crystal & case & theory & remark & average interatomic distance in the bonds that stretch [Å] & Cartesian harmonic force constant k coupling the two atoms along their bond [eV/Å²] & contribution of the assigned motion to the band [%] \\
\hline
amorphous SiO2 with 4.1 OH/nm² & band of the Si-O stretch of OH bonded to Mo and Si (mixed with the Si-O stretch of OH bonded to Si; one mode per cell) at the reacting site before the step O-H* + O-MoOCl3* → (O)2MoOCl2* + HCl (earlier: MoOCl4 binds at O-H and loses Cl as HCl), 1.5 nm² supercell & r²SCAN+rVV10 & one small patch, and a learned potential made the glass & 1.647 & 22.6 & 54 \\
bare W(110) & band of the C-H stretch of CH3 bonded to Si and W (mixed with the antisymmetric C-H stretch of CH3 bonded to N; the higher in wavenumber of 2 such; 2 modes per cell) at the reacting site after the step SiMe3(NMe2) → SiMe3* + NMe2*, 1.1 nm² cell & r²SCAN+rVV10 & the product may have lower forms & 1.094 & 30.2 & 76 \\